Simulation summary

Calculations on the Y-La pair (Y_Zr–La_Zr) in baddeleyite (zirconia) (energetically preferred configuration in each charge state) with HSE06 (remark: the pair may not be bound; its two charges lie on unlike sites or axes; not checked against measurements) yield a (0/-2) charge transition level above the VBM at -1.5% hydrostatic volume change of 1.130 eV, a (0/-2) charge transition level above the VBM at +1.5% hydrostatic volume change of 1.097 eV, a defect level E(0/-2) − Ev, (001) biaxial strain of +2% of 1.053 eV, a thermodynamic transition level ε(0/-2) relative to the valence band maximum, uniaxial stress along [100] giving -1% strain of 1.163 eV and a thermodynamic transition level ε(0/-2) relative to the valence band maximum, uniaxial stress along [100] giving +1% strain of 1.053 eV.

With HSE06, we obtain for antisite Ga on the P sublattice (Ga_P) in 3C-gallium phosphide (energetically preferred configuration in each charge state) (remark: not checked against measurements) a (-1/-2) charge transition level above the VBM at -1.5% hydrostatic volume change of 1.220 eV, a (-1/-2) charge transition level above the VBM at +1.5% hydrostatic volume change of 1.205 eV, a (-1/-2) transition level above the valence band maximum under -2% biaxial (001) in-plane strain, for the lowest-energy orientation of 1.215 eV, a (-1/-2) transition level above the valence band maximum under +2% biaxial (001) in-plane strain, for the lowest-energy orientation of 1.127 eV, a Fermi level above EV at which the stable charge state changes between -1 and -2, for the lowest-energy defect orientation at -1% strain under uniaxial stress along [110] of 1.203 eV and a Fermi level above EV at which the stable charge state changes between -1 and -2, for the lowest-energy defect orientation at +1% strain under uniaxial stress along [110] of 1.196 eV.

Calculations on Fe on Al's site in rhombohedral LaAlO3 (R-3c) (in its lowest form at each charge) with HSE06 (remark: rough, as the host's stress is far from linear; the supercell may bias an open shell's anisotropy; a doubtful electronic state; not checked against measurements) yield a (0/-1) charge transition level above the VBM at -1.5% hydrostatic volume change of 3.779 eV, a (0/-1) charge transition level above the VBM at +1.5% hydrostatic volume change of 3.618 eV, a defect level E(0/-1) − Ev, (001) biaxial strain of +2% of 3.338 eV, a Fermi level above EV at which the stable charge state changes between 0 and -1, for the lowest-energy defect orientation at -1% strain under uniaxial stress along [100] of 3.625 eV and a Fermi level above EV at which the stable charge state changes between 0 and -1, for the lowest-energy defect orientation at +1% strain under uniaxial stress along [100] of 3.635 eV.

With HSE06, we obtain for the Sn-Cd pair (Sn_Ga–Cd_Ga) in wurtzite gallium nitride (energetically preferred configuration in each charge state) (remark: not checked against measurements) a (+1/0) charge transition level above the VBM at -1.5% hydrostatic volume change of 0.098 eV, a (+1/0) charge transition level above the VBM at +1.5% hydrostatic volume change of 0.122 eV, a defect level E(+1/0) − Ev, (001) biaxial strain of +2% of 0.148 eV, a Fermi level above EV at which the stable charge state changes between +1 and 0, for the lowest-energy defect orientation at -1% strain under uniaxial stress along [100] of 0.041 eV and a Fermi level above EV at which the stable charge state changes between +1 and 0, for the lowest-energy defect orientation at +1% strain under uniaxial stress along [100] of 0.106 eV.

Calculations on the F-Al pair (F_O–Al_Mg) in periclase (magnesium oxide) (energetically preferred configuration in each charge state) with HSE06 (remark: the pair may not be bound; not checked against measurements) yield a (+2/0) charge transition level above the VBM at -1.5% hydrostatic volume change of 5.990 eV, a (+2/0) charge transition level above the VBM at +1.5% hydrostatic volume change of 5.848 eV, a (+2/0) transition level above the valence band maximum under -2% biaxial (001) in-plane strain, for the lowest-energy orientation of 5.893 eV, a (+2/0) transition level above the valence band maximum under +2% biaxial (001) in-plane strain, for the lowest-energy orientation of 5.717 eV, a Fermi level above EV at which the stable charge state changes between +2 and 0, for the lowest-energy defect orientation at -1% strain under uniaxial stress along [110] of 5.895 eV and a Fermi level above EV at which the stable charge state changes between +2 and 0, for the lowest-energy defect orientation at +1% strain under uniaxial stress along [110] of 5.815 eV.

With HSE06, we obtain for B on Si's site next to C on N's site in Si2N2O (Cmc21) (in its lowest form at each charge) (remark: the supercell may bias an open shell's anisotropy; not checked against measurements) a (0/-1) charge transition level above the VBM at -1.5% hydrostatic volume change of 1.616 eV, a (0/-1) charge transition level above the VBM at +1.5% hydrostatic volume change of 1.403 eV, a defect level E(0/-1) − Ev, (001) biaxial strain of -2% of 1.925 eV, a defect level E(0/-1) − Ev, (001) biaxial strain of +2% of 1.217 eV, a thermodynamic transition level ε(0/-1) relative to the valence band maximum, uniaxial stress along [100] giving -1% strain of 1.644 eV and a thermodynamic transition level ε(0/-1) relative to the valence band maximum, uniaxial stress along [100] giving +1% strain of 1.376 eV.

Calculations on the vacancy-La pair (V_O–La_Al) in α-alumina (energetically preferred configuration in each charge state) with HSE06 (remark: the supercell may bias an open shell's anisotropy; not checked against measurements) yield a (+1/0) charge transition level above the VBM at -1.5% hydrostatic volume change of 4.697 eV, a (+1/0) charge transition level above the VBM at +1.5% hydrostatic volume change of 4.679 eV, a defect level E(+1/0) − Ev, (001) biaxial strain of -2% of 4.735 eV, a defect level E(+1/0) − Ev, (001) biaxial strain of +2% of 4.468 eV, a Fermi level above EV at which the stable charge state changes between +1 and 0, for the lowest-energy defect orientation at -1% strain under uniaxial stress along [100] of 4.724 eV and a Fermi level above EV at which the stable charge state changes between +1 and 0, for the lowest-energy defect orientation at +1% strain under uniaxial stress along [100] of 4.669 eV.

With HSE06, we obtain for the Y-C pair (Y_Hf–C_O) in monoclinic hafnium oxide (#14) (energetically preferred configuration in each charge state) (remark: the supercell may bias an open shell's anisotropy; not checked against measurements) a (+2/0) charge transition level above the VBM at -1.5% hydrostatic volume change of 3.168 eV, a (+2/0) charge transition level above the VBM at +1.5% hydrostatic volume change of 3.079 eV, a defect level E(+2/0) − Ev, (001) biaxial strain of -2% of 3.239 eV, a defect level E(+2/0) − Ev, (001) biaxial strain of +2% of 3.059 eV, a thermodynamic transition level ε(+2/0) relative to the valence band maximum, uniaxial stress along [100] giving -1% strain of 3.156 eV and a thermodynamic transition level ε(+2/0) relative to the valence band maximum, uniaxial stress along [100] giving +1% strain of 3.069 eV.

With HSE06, we obtain for Be on Ga's site next to Li on Ga's site in β-Ga2O3 (C2/m) (in its lowest form at each charge) (remark: the supercell may bias an open shell's anisotropy; its two charges lie on unlike sites or axes; not checked against measurements) a (0/-1) charge transition level above the VBM at -1.5% hydrostatic volume change of 1.294 eV, a (0/-1) charge transition level above the VBM at +1.5% hydrostatic volume change of 1.240 eV, a defect level E(0/-1) − Ev, (001) biaxial strain of -2% of 0.897 eV, a defect level E(0/-1) − Ev, (001) biaxial strain of +2% of 1.459 eV, a thermodynamic transition level ε(0/-1) relative to the valence band maximum, uniaxial stress along [100] giving -1% strain of 1.114 eV and a thermodynamic transition level ε(0/-1) relative to the valence band maximum, uniaxial stress along [100] giving +1% strain of 1.414 eV.

Calculations on Cr on Sn's site in rutile SnO2 (P42/mnm) (in its lowest form at each charge) with HSE06 (remark: the supercell may bias an open shell's anisotropy; not checked against measurements) yield a (0/-1) charge transition level above the VBM at -1.5% hydrostatic volume change of 1.774 eV, a (0/-1) charge transition level above the VBM at +1.5% hydrostatic volume change of 1.599 eV, a defect level E(0/-1) − Ev, (001) biaxial strain of -2% of 1.855 eV, a defect level E(0/-1) − Ev, (001) biaxial strain of +2% of 1.546 eV, a thermodynamic transition level ε(0/-1) relative to the valence band maximum, uniaxial stress along [100] giving -1% strain of 1.703 eV and a thermodynamic transition level ε(0/-1) relative to the valence band maximum, uniaxial stress along [100] giving +1% strain of 1.671 eV.

Calculations on Ti on Si's site next to interstitial O in 4H-SiC (P63mc) (in its lowest form at each charge) with HSE06 (remark: not checked against measurements) yield a (+1/0) charge transition level above the VBM at -1.5% hydrostatic volume change of 0.141 eV, a (+1/0) charge transition level above the VBM at +1.5% hydrostatic volume change of 0.111 eV, a defect level E(+1/0) − Ev, (001) biaxial strain of +2% of 0.591 eV, a Fermi level above EV at which the stable charge state changes between +1 and 0, for the lowest-energy defect orientation at -1% strain under uniaxial stress along [100] of 0.014 eV and a Fermi level above EV at which the stable charge state changes between +1 and 0, for the lowest-energy defect orientation at +1% strain under uniaxial stress along [100] of 0.235 eV.

Calculations on the S-S pair (S_C–S_C) in diamond (carbon) (energetically preferred configuration in each charge state) with HSE06 yield a (+2/+1) charge transition level above the VBM at -1.5% hydrostatic volume change of 2.708 eV, a (+2/+1) charge transition level above the VBM at +1.5% hydrostatic volume change of 2.896 eV, a (+2/+1) transition level above the valence band maximum under -2% biaxial (001) in-plane strain, for the lowest-energy orientation of 2.231 eV, a (+2/+1) transition level above the valence band maximum under +2% biaxial (001) in-plane strain, for the lowest-energy orientation of 2.443 eV, a Fermi level above EV at which the stable charge state changes between +2 and +1, for the lowest-energy defect orientation at -1% strain under uniaxial stress along [110] of 2.612 eV and a Fermi level above EV at which the stable charge state changes between +2 and +1, for the lowest-energy defect orientation at +1% strain under uniaxial stress along [110] of 2.550 eV.